Computed values

r2SCAN+rVV10 predicts that MgF2(100) grown on Sr4P2O(101) has a work of separation of 0.819 J/m², a shortest distance across of 2.39 Å and an interface dipole of 2.34 eV.

r2SCAN+rVV10 gives Ag(110) grown on Sb2Se3(100) (remark: this method failed a lab check: work of separation) a work of separation of 0.764 J/m².

r2SCAN+rVV10 predicts that Au(100) grown on NdSF(001) has a shortest distance across of 2.50 Å and an interface dipole of 0.163 eV.

r2SCAN+rVV10 predicts that SrO(100) grown on LaOCl(001) has a work of separation of 0.274 J/m², a shortest distance across of 3.23 Å and an interface dipole of -0.137 eV.

r2SCAN+rVV10 predicts that Ag3Sn(100) grown on ScAl3C3(0001) has a shortest distance across of 2.23 Å and an interface dipole of 2.34 eV.

r2SCAN+rVV10 with HSE06 band edges gives PbO on SnSe2 (remark: unreliable, as it has next to no gap; this method failed a lab check: barrier for holes) a hole barrier from the lower sheet into the upper of -0.674 eV.

r2SCAN+rVV10 gives Li(100) grown on Yb(100) a work of separation of 0.840 J/m² and a shortest distance across of 3.34 Å.

r2SCAN+rVV10 with HSE06 band edges gives a film of RuO2(110) on PdS(101) (remark: this method failed a lab check: a barrier's change between two metals on one substrate) an electron barrier of 0.0227 eV and a hole barrier of 0.859 eV.

r2SCAN+rVV10 gives ZrB2(0001) grown on BaCl2(001), fit 3 (remark: this method failed a lab check: work of separation) a work of separation of 0.787 J/m².

r2SCAN+rVV10 predicts that ThS2(001) grown on Ag2GeS3(100) has a work of separation of 0.561 J/m², a shortest distance across of 2.43 Å and an interface dipole of -0.847 eV.

DFT (r2SCAN) gives Al5Cu2Y (#71) an energy of formation of -0.38 eV per atom.

r2SCAN+rVV10 with HSE06 band edges gives BaSnO3(110) with a CdCN2(01-12) overlayer a valence offset (film less substrate) of 1.76 eV and a conduction offset (film less substrate) of 2.77 eV.

r2SCAN+rVV10 gives Cu2ZnSiTe4(001) grown on AlSb(110) a work of separation of 0.497 J/m², a shortest distance across of 2.40 Å and an interface dipole of -0.124 eV.

r2SCAN+rVV10 predicts that Fm-3m Cu(111) on C2/c NdNbO4(010) has a shortest distance across of 2.09 Å and an interface dipole of 1.07 eV.

r2SCAN+rVV10 with HSE06 band edges gives ZnTiO3(10-14) with a SrO(100) overlayer, fit 2 a valence offset (film less substrate) of 2.14 eV and a conduction offset (film less substrate) of 2.15 eV.

r2SCAN+rVV10 predicts that Ag(110) grown on Ag2BaGeS4(110), fit 2 has a shortest distance across of 2.50 Å and an interface dipole of -0.00195 eV.

r2SCAN+rVV10 gives Pnnm FeSe2(010) on F-43m ScNiSb(110) a work of separation of 1.71 J/m², a shortest distance across of 2.36 Å and an interface dipole of 1.01 eV.

DFT (r2SCAN) predicts that CaPt on amorphous Al2O3 (remark: a learned potential made the glass; this method failed a lab check: effective work function on HfO₂) has an effective work function of 3.41 eV.

DFT (r2SCAN) predicts that spinel Cr2ZnO4 has a density of 5.39 g/cm³, an energy above competing phases of -58 meV/atom and a cohesive energy of 5.11 eV/atom. When it is measured, the density is 5.29 g/cm³ (298 K).

r2SCAN+rVV10 predicts that Zr5CuBi3 (P63/mcm) (rich: Zr) has a surface energy of the lowest termination of the easiest face at the Zr-rich limit of 1.27 J/m².

r2SCAN+rVV10 predicts that ScTe(10-13) grown on Nb2Se9(010) (remark: this method failed a lab check: work of separation) has a work of separation of 1.90 J/m².

r2SCAN+rVV10 predicts that Pmmn Cu3Al(001) on P4/nmm AgLaOS(001), fit 2 has a shortest distance across of 2.27 Å and an interface dipole of -0.0239 eV.

HSE06 with r2SCAN's spin-orbit shift gives a bilayer with MoSSe on top of Mo0.5W0.5Se2 a theoretical lower sheet's gap of 1.76 eV and a theoretical upper sheet's gap of 1.94 eV.

r2SCAN+rVV10 gives TaN(10-10) [P-6m2] grown on SrTe(100) (remark: this method failed a lab check: work of separation) a work of separation of 0.556 J/m².

r2SCAN+rVV10 gives Cr(110) grown on NaHF2(01-12) (remark: this method failed a lab check: work of separation) a work of separation of 0.494 J/m².

DFT (r2SCAN) predicts that D03 AlFe3 has a density of 6.67 g/cm³, an energy above competing phases of 46 meV/atom, a cohesive energy of 4.54 eV/atom and a states at Fermi level of 1.13 per eV per atom. Experiment gives it a density of 6.7 g/cm³.

r2SCAN+rVV10 with HSE06 band edges predicts that F-43m InP(111)B on P63/mmc SrIn2P2(0001), fit 2 has a valence offset (film less substrate) of -0.518 eV and a conduction offset (film less substrate) of -0.138 eV.

r2SCAN+rVV10 predicts that MgO(100) grown on Al5C3N(0001) has a work of separation of 1.01 J/m², a shortest distance across of 2.02 Å and an interface dipole of -1.16 eV.

r2SCAN+rVV10 predicts that TiSi2(021) [Cmcm] grown on YScO3(100) (remark: this method failed a lab check: work of separation) has a work of separation of 1.38 J/m².

DFT (r2SCAN) predicts that the 4H-SiC/amorphous Mg0.7Al0.3O0.84N0.21 interface (remark: a learned potential made the glass) has an insulator density of 2.86 g/cm³ and an insulator's optical permittivity of 3.16.

r2SCAN+rVV10 gives Pd(111) grown on Bi2Ru2O7(111) a work of separation of 2.09 J/m², a shortest distance across of 2.09 Å and a contact potential of 1.63 eV.

r2SCAN+rVV10 with HSE06 band edges predicts that Ta3N5(110) with an Al5C3N(0001) overlayer has a valence offset (film less substrate) of 0.504 eV and a conduction offset (film less substrate) of 0.570 eV.